Computed values

Compound  Space group  System  Method  Remark  Result
β-gallium(III) oxide  -  Li-on-Ga substitution complexed with a Si-on-Ga substitution, charge -1, at a 4-fold site of Ga and a 6-fold site of Ga, C1 symmetry, local vibrational mode: the 3rd highest of 4, mainly a stretch of O-Si  DFT (r2SCAN)  its lab check passed, but had no case like this  isotopic shift Δν in the harmonic approximation (³⁰Si relative to ²⁸Si at the Si atom of the defect) -7.3 cm^-1; ¹⁶O → ¹⁸O isotope shift of the harmonic frequency for an O atom 1.65 Å from the defect Si atom -20.9 cm^-1
4H-SiC  P63mc  Sc on Si's site next to interstitial F, 4H polytype, charge 0, C1 symmetry, local vibrational mode: the only one, mainly a stretch of C-F  DFT (r2SCAN)  -  ¹²C→¹³C isotope shift of the harmonic frequency for one C atom 1.43 Å from the defect's F -14.9 cm^-1
quartz-type germania  -  Hf-on-Ge substitution complexed with a Si-on-Ge substitution, charge 0, C1 symmetry, local vibrational mode: the 7th highest of 9, in a phonon gap  DFT (r2SCAN)  its lab check passed, but had no case like this  isotopic shift Δν in the harmonic approximation (³⁰Si relative to ²⁸Si at the Si atom of the defect) -2.5 cm^-1
wurtzite gallium nitride  -  Ge-on-Ga substitution complexed with a N self-interstitial, charge +1, C1 but nearly Cs symmetry, local vibrational mode: the 2nd highest of 4, an asymmetric Ge-N-Ga stretch  DFT (r2SCAN)  -  change in harmonic vibrational frequency on ¹⁵N labelling of the ¹⁴N atom of the defect -21.0 cm^-1
zincblende gallium arsenide  F4̄3m  Si-on-Ga substitution complexed with an As-site vacancy, charge 0, Cs symmetry, local vibrational mode: the 2nd highest of 3  DFT (r2SCAN)  -  isotopic shift Δν in the harmonic approximation (³⁰Si relative to ²⁸Si at the Si atom of the defect) -6.9 cm^-1